Simulation summary

At the DFT-PBEsol level, TiSi2GeO8 [P-1] (pressure: 12 GPa) shows a calculated band gap of 1.74 eV.